Computed values

a-InGaZnO4 (cooling rate 3 K/ps), Ga atom (bonded to 4 O; 2.80 Å from the defect) at interstitial H (charge -1; as a hydroxyl; nearest metals Zn at 2.3 Å, Ga at 2.3 Å, In at 2.5 Å, Ga at 2.8 Å and In at 2.8 Å) | r2SCAN meta-GGA (remark: not checked against measurements; a learned potential made the glass; it may ionize in a larger cell; metals trap two of the electrons, and in HSE06 such forms are almost never as stable as charge +1; without the cell's charged background, about 0.2 eV higher per unit of positive charge; with the core hole its sign may differ) | initial-state chemical shift of the Ga 1s binding energy from its mean in the defect-free film: -0.20 eV | initial-state contribution to the Ga 1s binding energy shift, referenced to the same atom with no defect present: 0.03 eV